Computed values

Formula, Space group, Theory, Percent change in lattice parameter a per 1% change in volume, Percent change in lattice parameter c per 1% change in volume
Ge7 Sn1 Te8, R3m, r²SCAN+rVV10, 0.17, 0.67